Calculated properties

crystal  symmetry  system  functional  surface formation energy [J m⁻²]
fluorite-type CoSi$_2$  -  (111) surface plane, without spin polarization  r2SCAN meta-GGA  1.7
Gd$_3$Pt$_5$  P$\bar{6}$2m  (10$\bar{1}$1) surface plane  r2SCAN+rVV10  1.7
ScMo  Pm-3m  (110) surface  r2SCAN meta-GGA  0.5
Au$_7$Sb  Fm$\bar{3}$m  (110) surface plane  r2SCAN meta-GGA  0.6
YPd$_4$Si$_2$  P4$_2$/mnm  (311) surface plane  r2SCAN meta-GGA  1.6
ScB3O6  C2  (111) surface  r2SCAN meta-GGA  0.6
RuGa$_{15}$Bi$_8$P$_8$  C2  (10$\bar{1}$) surface plane  r2SCAN+rVV10  0.8
Li$_3$Rh$_2$Bi$_2$  R3m  (0001) surface plane  r2SCAN meta-GGA  0.6
ZrTiAs  I4/mmm  (112) surface plane  r2SCAN+rVV10  1.9
YAl$_3$N$_4$  Cm  (010) surface plane  DFT-LDA  1.4
ScHf$_3$Si$_4$  Pm  (100) surface plane  r2SCAN meta-GGA  1.8
PbB$_2$Se$_4$  P2$_1$/c  (100) surface plane  r2SCAN meta-GGA  0.0
MnNi$_9$Ga$_2$  P4/mmm  (113) surface plane  r2SCAN meta-GGA  1.9
Mg$_3$Nb$_6$O$_{11}$  P$\bar{3}$m1  (01$\bar{1}$2) surface plane  r2SCAN meta-GGA  1.8
thortveitite-type Cd$_2$As$_2$O$_7$  C2/m  (021) surface plane  r2SCAN meta-GGA  0.7
D03 Ta$_3$W  -  (210) surface plane  r2SCAN meta-GGA  3.0